DFT results

| Formula | Symmetry | Method | Result |
|---|---|---|---|
| CaSeO4 | Cmce | r2SCAN | mean electron effective mass 0.59 m_e |
| Y2Rh5ZnGa2 | P4/mbm | r2SCAN | absorption of a small sphere in water (400 to 700 nm) 19 μm²/μm³; absorption of a small sphere in water (700 to 1350 nm) 5.3 μm²/μm³ |
| Sr3Pd4Al2 | C2/m | r2SCAN | mean Bader charge (Sr) 1.34 e; mean Bader charge (Pd) -1.58 e; mean Bader charge (Al) 1.16 e |
| Na2Pb3PuS6 | C2/m | r2SCAN+rVV10 | net magnetic moment 0.00 μB/atom |
| TaVW6 | P4/mmm | r2SCAN | reflectance (450 nm) 53 %; reflectance (550 nm) 54 %; reflectance (633 nm) 58 %; reflectance (650 nm) 59 % |
| Sc4Se3S2 | C2/m | r2SCAN | interband ε2 (3 eV) 3.9; interband ε2 (5 eV) 7.8 |
| MgInGa | F-43m | r2SCAN | electrons per atom (filled shells, Ga 4p) 2.9; band centre from the Fermi level (filled shells, Ga 4p) -3.12 eV |
| Sr2ZrVO6 | P2_1/c | r2SCAN+U | Curie temperature 22 K; mean field temperature 32 K; Curie Weiss temperature 32 K; magnon bandwidth 41 meV; spin wave stiffness 60 meV Å²; exchange stiffness 0.19 pJ/m |
| TlSn2SbO8 | Cmmm | r2SCAN | energy above hull 27 meV/atom; cohesive energy 4.35 eV/atom; density 7.67 g/cm³; formation energy with spin-orbit coupling -1.515 eV/atom |
| Ta2NiRu | I4/mmm | r2SCAN | absorption of a small sphere in water (400 to 700 nm) 11 μm²/μm³; absorption of a small sphere in water (700 to 1350 nm) 4.1 μm²/μm³ |
| Ba2InSe4 | P-1 | r2SCAN+rVV10 | hole mass (at 3° from b) 1.2 m_e; hole mass (at 2° from a) 1.8 m_e; hole mass (normal to the ab plane) 46 m_e |
| Al2Si4O10(O2) | P-1 | r2SCAN+rVV10 shifted to the HSE06 gap | refractive index at long wavelengths 1.53; electronic permittivity 2.35; refractive index at 589 nm 1.54; birefringence at long wavelengths 0.049; birefringence at 589 nm 0.051; Abbe number 95 |